DFT results

Crystal & Space group & Case & Method & Remark & Substitution energy [eV] \\
\hline
chalcopyrite CuInTe$_{2}$ & - & Pb$_{Cu}$, 1 out of 8 & r2SCAN+rVV10 & doubtful & 1.20 \\
Zr$_{2}$SnPtSe$_{8}$ & P3m1 & P$_{Se}$ (site 3 of 8), 1 out of 32 & optPBE-vdW & - & 1.69 \\
Ca$_{2}$Au$_{3}$Ga$_{4}$Al & C222 & Ge$_{Ga}$ (site 2 of 3), 1 out of 12 & HSE06 & - & 0.38 \\
CsLi$_{2}$BaBr$_{5}$ & P4/mmm & Gd$_{Ba}$, 1 out of 4 & PET-OMat-S (machine-learned potential) & - & 1.35 \\
TaWGe & P31m & Hf$_{Ta}$, 1 out of 9 & r2SCAN+SOC & - & -0.65 \\
In5AlP4As2 & Pm & Cd substituting for Al, 1 in 4 & r2SCAN & - & 1.66 \\
Co$_{2}$AlSi$_{2}$ & P$\bar{3}$m1 & Mn$_{Al}$, 1 out of 6 & r2SCAN+rVV10 & - & 0.70 \\
TiCuAl & Amm2 & Li substituting for Cu (site 2 of 3), 1 in 12 & r2SCAN+rVV10 & doubtful: it includes the strain energy of another functional's geometry & 1.00 \\
L12 TiAl3 & Pm-3m & Sn substituting for Ti, 1 in 8 & TM & - & 2.94 \\
wurtzite-stannite Cu$_{2}$CdGeS$_{4}$ & Pmn2$_{1}$ & Br$_{S}$ (site 2 of 3), 1 out of 16 & HSE06 & - & 1.17 \\
Ba$_{2}$ZrTiO$_{6}$ & Fm$\bar{3}$m & Sb$_{Ti}$, 1 out of 4 & r2SCAN+rVV10 & - & 6.41 \\
Ti$_{5}$Sn$_{3}$ & P6$_{3}$/mcm & Fe$_{Sn}$, 1 out of 12 & PBEsol & - & 1.15 \\